Compound; Symmetry; Case; Theory; Remark; Result
Ge4RuP4; P1; +1.5% biaxial strain in the (001) plane; DD-r²SCANH; -; calculated energy gap 1.60 eV
Ca2AgGa; Fm-3m; -; HSE12s; -; bulk modulus B_0 37 GPa
montroydite (HgO); Pnma; -1% biaxial strain in the (001) plane; PBEsol+D3(BJ); doubtful: it relaxed to a cell whose proportions differ from the given one's by over 8%; "strain-induced change in total energy 0.822 meV atom⁻¹; mean in-plane normal stress in the tension-positive convention -0.916 GPa"
Ni3Al2Sn; P-3m1; -; MACE-MPA-0 (machine-learned potential); -; bulk modulus B_0 145 GPa
Sc2InN3; I4/mmm; +0.75% biaxial strain in the (001) plane; HSE06; -; calculated min. direct gap 1.665 eV
SrGa2P2; R-3m; -; PBEsol+D3(BJ); -; atomic volume 21.5 A^3/atom
LaTiNi2Ge2; P-3m1; -; HSEsol+SOC; -; calculated energy gap 0.00 eV
LaYV2O8; I-4; -2% biaxial strain in the (100) plane; r²SCAN; -; "strain-induced change in total energy 6.224 meV atom⁻¹; mean in-plane normal stress in the tension-positive convention -4.006 GPa"
HfGeS2; R-3m; -; HISS; -; atomic volume 22.2 A^3/atom
NbVCo2Sb2; P-4m2; -; PBEsol+DMFT; -; "largest lasting magnetic moment of any d shell in the paramagnetic regime 1.980 Bohr magnetons; max. d-shell μ_inst 2.594 Bohr magnetons; m*/m_band 2.687"
Ga2Al3P4As; Imm2; +2.4% biaxial strain in the (010) plane; r²SCAN; -; calculated energy gap 1.67 eV
AuBS2; P2_1; on the lattice of AgBS2; HSE06; -; calculated min. direct gap 1.618 eV